Computed values

amorphous InGaZnO_x (In/Ga/Zn molar ratio 4/1/1), O atom (bonded to 3 In; 3.09 Å from the defect) at an O vacancy with one H 2.9 Å away (charge -1; as H on metal; the missing O was bonded to 3 In and 1 Zn; the metals nearest to the vacant site are In at 1.9 Å, In at 2.1 Å, Zn at 2.2 Å, In at 2.2 Å and In at 3.6 Å); DFT (r2SCAN) (remark: not checked against measurements; a learned potential made the glass; it may ionize in a larger cell; metals trap two of the electrons, and in HSE06 such forms are almost never as stable as charge +1; without the cell's charged background, about 0.2 eV higher per unit of positive charge; with the core hole its sign may differ); initial-state oxygen 1s core-electron binding energy minus its mean value in the film without defects: -0.28 eV; O 1s binding energy shift in the initial-state approximation, relative to the same atom without the defect: 0.13 eV
F-terminated amorphous HfO2 (6.7 F nm⁻²), N atom (bonded to 3 F, and to Hf of the surface) of intact adsorbed NF3, surface coverage 0.84 nm⁻²; r2SCAN+rVV10 (remark: one small patch, and a learned potential made the glass; the surface is metastable, as it has a lower form; at best metastable, as a reacted form is lower); shortest N–F bond length: 1.36 Å; largest bond length d(N–F): 1.38 Å; N–Hf bond length to the surface: 2.68 Å; z coordinate relative to the highest non-hydrogen atom of the slab without adsorbate: -1.3 Å